First-principles data

| formula | symmetry | system | functional | lattice thermal conductivity [W/(m K)] | isotopically pure lattice thermal conductivity [W/(m K)] | lattice thermal conductivity in 100 nm grains [W/(m K)] | lattice thermal diffusivity [mm²/s] | isochoric heat capacity [MJ/(m³ K)] | heat capacity weighted anharmonic linewidth percent of frequency |
|---|---|---|---|---|---|---|---|---|---|
| Co2MgSbO6 | R3 | at 600 K | r2SCAN+U | 6.3 | 6.3 | 4.3 | 1.7 | 3.68 | 2.5 |